HSE06 ΔSCF on r²SCAN+rVV10 geometries gives a surface Al atom (bonded to 3 O, and to C of the adsorbate; 0.2 Å below the adsorbate-free surface's top heavy atom) beside reacted AlMe2Cl (split into C2H6Al (on Al and O) and Cl (on Al)) on clean a-Al2O3 slab (surface coverage 0.90 nm⁻²) (remark: its lab check passed, but had no case like this; one small patch, and a learned potential made the glass; other products may be lower) an Al 2p3/2 binding energy shift relative to the substrate peak of 0.34 eV.